The nearest metal to an H on metal at an O vacancy holding two H (charge +2) in amorphous Ga2O3 (a-Ga2O3) was studied in HSE06 on r2SCAN geometries (remark: such values missed their lab check; a learned potential made the glass), where its absolute ⁷¹Ga C_Q (mean of 4 sites where that metal is Ga) equals 17.6 MHz, its absolute ⁷¹Ga C_Q (lowest of 4 sites where that metal is Ga) equals 11.7 MHz, its max abs(C_Q) of ⁷¹Ga for 4 sites with Ga as that atom equals 29.0 MHz and its standard deviation (1σ) of the magnitude of the ⁷¹Ga quadrupolar coupling constant C_Q over 4 sites where that atom is Ga equals 7.7 MHz.
ScRh3 (space group Pm-3m) was studied in LAK (remark: not checked against measurements), where its ρλ at constant λ equals 7.68 ×10⁻¹⁶ Ω m².
Within DD-r2SCAN + one-dimensional multiphonon theory with HSE06 coupling, a platinum-on-hafnium substitution in monoclinic HZO (space group No. 7) (net magnetization 0 μB (q = 0), 1 μB (q = -1)) (remark: from an extrapolated curve; such values missed their lab check badly, and real capture can be far faster) is found to have an electron capture cross section by direct multiphonon emission at 300 K for the defect in charge state 0 of 1.6e-18 cm².
Within CCSD(T)//ωB97X-D3(BJ), GeH2I → GeHI + H (gas phase) (remark: not checked against measurements) is found to have a bond dissociation energy D_0 of 1.95 eV.
Ge-doped monoclinic Hf0.5Zr0.5O2 (P21/c) with 6.25% of cation sites doped and uncompensated O vacancies on 1.56% of O sites (cell and ions relaxed to zero stress, single Hf15Zr15Ge2O63 SQS cell) was studied in hybrid DFT (HSE06) (remark: not checked against measurements), where its average clamped static dielectric constant equals 18.0, its orientationally averaged ε∞ equals 4.41, its smallest principal value of εr^S (static) equals 15.8, its middle eigenvalue of the static dielectric tensor at fixed strain equals 18.4 and its largest principal static εr at constant strain equals 19.9.
Zn/V co-doped rocksalt AlN with 33.3% Zn and 16.7% V on the cation sites (cell and ions relaxed to zero stress, single Al24Zn16V8N48 SQS cell) was studied in DFT (PBEsol) (remark: not checked against measurements), where its a-axis lattice parameter equals 4.159 Å.
Within ωB97M-V without VV10//ωB97X-D3(BJ), gaseous InMe3(PMe3) (name: trimethyl(trimethylphosphine)indium) is found to have a dipole moment μ of 5.15 D.
Within r2SCAN+rVV10, one Cl2 molecule in hydrogenated amorphous carbon (a-C:H) with 36% H (modelled as C96H54) (at one cell's lowest site, centred 1.62 Å from the nearest atom of the undisturbed glass, closest contact Cl to H 2.01 Å, at rest) (remark: the glass is a bond-switching model; for the intact gas, which may also react with the glass) is found to have a harmonic vibrational frequency of the guest's highest mode with the glass atoms frozen of 390 cm-1, a 2nd highest harmonic normal-mode frequency of the gas species with the glass network fixed of 330 cm-1, a harmonic wavenumber ν̃ of the 3rd highest guest mode in a rigid glass matrix of 170 cm-1, a 4th highest harmonic vibrational wavenumber of the guest in the rigid glass of 160 cm-1, a 5th highest harmonic vibrational wavenumber of the guest in the rigid glass of 130 cm-1 and a 6th highest harmonic vibrational wavenumber of the guest in the rigid glass of 60 cm-1.